First-principles data

Crystal & System & Functional & Remark & Result \\
\hline
gaseous MoHF4 & name: tetrafluorohydridomolybdenum & CCSD(T)//ωB97X-D3(BJ) & not checked against measurements & VEA 2.12 eV; adiabatic electron affinity EA_ad 3.23 eV; anion VDE 3.81 eV \\
gaseous IrMeCl & name: chloro(methyl)iridium & B2GP-PLYP-D3(BJ)//ωB97X-D3(BJ) & not checked against measurements; a ground state's spin is unsure; spin-contaminated & VEA 1.74 eV; vertical detachment energy of the rearranged anion 3.00 eV \\